Simulation summary

Within r²SCAN+rVV10, a C atom (in C2H5OZn; bonded to 2 H, O and C) of the adsorbed product of the step O-ZnEt* + N2O → O-Zn(OEt)* + N2 (earlier: ZnEt2 binds at O-H and loses Et as C2H6) on hydroxylated wurtzite ZnO(0001) (5.6 bridging OH/nm²) (surface coverage 0.92 nm⁻²) (remark: the slab has an unscreened polarization field; the product may have lower forms) is found to have a C-H bond distance of 1.10 Å, a C-O bond distance of 1.40 Å, a r(C-C) of 1.53 Å and a vertical distance above the highest heavy atom of the adsorbate-free surface of 2.9 Å.
A C atom (in C2H5; bonded to 3 H and C; 2.7 Å above the adsorbate-free surface's top heavy atom) of reacted AlEt3 (split into C2H5Al (on Ga and N) and 2 × C2H5 (on Ga)) on bare GaN (10-10) substrate (surface coverage 1.01 nm⁻²) was studied in r²SCAN+rVV10 (remark: other products may be lower), where its C-H bond distance equals 1.09 Å and its r(C-C) equals 1.53 Å.
Within r²SCAN+rVV10, a C atom (in C3H9O2Si; bonded to 3 H and Si) of the adsorbed product of the step O-H* + SiMe(OMe)3 → O-SiMe(OMe)2* + MeOH on low-cristobalite SiO2 (101) facet terminated by single silanols at 4.9/nm² (surface coverage 0.61 nm⁻²) (remark: the product may have lower forms) is found to have a C-H bond distance of 1.09 Å, a C-Si bond distance of 1.84 Å and a vertical distance above the highest heavy atom of the adsorbate-free surface of 2.4 Å.
Within r²SCAN+rVV10, a C atom (in C4H10Al; bonded to 2 H, C and Al) of reacted AlEt3 (split into C4H10Al (on Al and N) and C2H5 (on Al)) on bare AlN (10-10) substrate (surface coverage 1.08 nm⁻²) (remark: other products may be lower) is found to have a C-H bond distance of 1.09 Å, a r(C-C) of 1.54 Å, a C-Al bond distance of 1.98 Å and a vertical distance above the highest heavy atom of the adsorbate-free surface of 2.9 Å.
Within r²SCAN+rVV10, a C atom (in C9H21O3Ti; bonded to H, O and 2 C; one of 3 alike) of the adsorbed product of the step Ti(OiPr)4 → Ti(OiPr)3* + OiPr* on bare TiN (100) substrate (surface coverage 0.86 nm⁻²) (remark: not fully relaxed in its magnetic state; the product may have lower forms) is found to have a C-H bond distance of 1.10 Å, a C-O bond distance of 1.43 Å, a r(C-C) of 1.52 Å and a vertical distance above the highest heavy atom of the adsorbate-free surface of 3.2 Å.
A C atom (bonded to 3 H and N; C-N 1.45 Å) of intact adsorbed Zr(NEtMe)4 on hydroxylated (-111) surface of monoclinic ZrO2 with 4.5 bridging OH groups per nm² (surface coverage 0.75 nm⁻²) was studied in r²SCAN+rVV10 (remark: a bond of the surface opens), where its C-H bond distance equals 1.10 Å and its vertical distance above the highest heavy atom of the adsorbate-free surface equals 3.9 Å.
A C atom (bonded to H, O and 2 C) of intact adsorbed AlMe2(OiPr) on clean NiSi(010) slab (Miller indices referred to the Pnma cell with b shortest) (surface coverage 0.44 nm⁻²) was studied in r²SCAN+rVV10 (remark: the thin slab distorts; the surface is metastable, as it has a lower form; at best metastable, as a reacted form is lower), where its C-H bond distance equals 1.10 Å, its C-O bond distance equals 1.48 Å, its r(C-C) equals 1.51 Å and its vertical distance above the highest heavy atom of the adsorbate-free surface equals 2.5 Å.
Within r²SCAN+rVV10, a C atom (in CH3; bonded to 3 H, and to Si of the surface) of reacted ZnMe2 (split into CH3Zn (on Ge) and CH3 (on Si)) on Si0.5Ge0.5(100)-(2×1):H with one H per dimer atom (surface coverage 0.82 nm⁻²) (remark: one random arrangement of the alloy; other products may be lower) is found to have a C-H bond distance of 1.09 Å, an adsorbate–substrate bond distance d(C–Si) of 1.88 Å and a vertical distance above the highest heavy atom of the adsorbate-free surface of 1.7 Å.
A C atom (bonded to H, 2 C and Co; one of 5 alike) of intact adsorbed CoCp(CO)2 on bare Co(0001) (coverage 1.19 per nm²) was studied in r²SCAN+rVV10, where its C-H bond distance equals 1.08 Å, its smallest bond length d(C–C) equals 1.42 Å, its max. C-C bond distance equals 1.43 Å, its C-Co bond distance equals 2.09 Å and its vertical distance above the highest heavy atom of the adsorbate-free surface equals 3.4 Å.
A C atom (bonded to H and 2 C, and to Cu of the surface; one of 5 alike) of intact adsorbed aniline on pristine copper (100) substrate (surface coverage 0.99 nm⁻²) was studied in r²SCAN+rVV10, where its C-H bond distance equals 1.09 Å, its smallest bond length d(C–C) equals 1.41 Å, its max. C-C bond distance equals 1.42 Å, its adsorbate–substrate bond distance d(C–Cu) equals 2.24 Å and its vertical distance above the highest heavy atom of the adsorbate-free surface equals 2.2 Å.
Within r²SCAN+rVV10, a C atom (in CHO2; bonded to H and 2 O) of reacted HCOOH (split into CHO2 (on Y) and H (on O)) on surface-fluorinated bixbyite Y2O3(111) (3.1 F_br/nm²) (surface coverage 0.52 nm⁻²) (remark: other products may be lower) is found to have a C-H bond distance of 1.10 Å, a minimum C–O bond length of 1.24 Å, a largest bond length d(C–O) of 1.27 Å and a vertical distance above the highest heavy atom of the adsorbate-free surface of 1.1 Å.
Within r²SCAN+rVV10, a C atom (bonded to 3 H and C) of intact adsorbed EtOH on bare (10-10) β-Si3N4 (surface coverage 0.76 nm⁻²) (remark: a bond of the surface opens) is found to have a C-H bond distance of 1.09 Å, a r(C-C) of 1.50 Å and a vertical distance above the highest heavy atom of the adsorbate-free surface of 2.8 Å.
A C atom (bonded to 3 H and C) of intact adsorbed acetic acid on bare (101) surface of anatase TiO2 (surface coverage 0.86 nm⁻²) was studied in r²SCAN+rVV10, where its C-H bond distance equals 1.09 Å, its r(C-C) equals 1.49 Å and its vertical distance above the highest heavy atom of the adsorbate-free surface equals 3.0 Å.
A C atom (in CH3; bonded to 3 H, and to Al of the surface) of the adsorbed product of the step AlMe2(OiPr) → AlMe(OiPr)* + Me* on pristine aluminum (111) substrate (surface coverage 0.91 nm⁻²) was studied in r²SCAN+rVV10 (remark: the product may have lower forms), where its C-H bond distance equals 1.09 Å, its adsorbate–substrate bond distance d(C–Al) equals 2.01 Å and its vertical distance above the highest heavy atom of the adsorbate-free surface equals 2.6 Å.
Within r²SCAN+rVV10, a C atom (in CHO2; bonded to H and 2 O) of reacted HCOOH (split into CHO2 (on Ga) and H (on O)) on (010) β-Ga2O3 hydroxylated to 5.8 bridging and 5.8 terminal OH/nm² (surface coverage 0.73 nm⁻²) (remark: other products may be lower) is found to have a C-H bond distance of 1.10 Å, a minimum C–O bond length of 1.24 Å, a largest bond length d(C–O) of 1.28 Å and a vertical distance above the highest heavy atom of the adsorbate-free surface of 0.5 Å.
A C atom (bonded to H and 2 O) of intact adsorbed HCOOH on monoclinic HfO2(001) after fluorination, with 7.6 F atoms/nm² in bridge sites (surface coverage 0.95 nm⁻²) was studied in r²SCAN+rVV10 (remark: one of several forms of this termination; the surface is metastable, as it has a lower form), where its C-H bond distance equals 1.09 Å, its minimum C–O bond length equals 1.25 Å, its largest bond length d(C–O) equals 1.27 Å and its vertical distance above the highest heavy atom of the adsorbate-free surface equals 2.0 Å.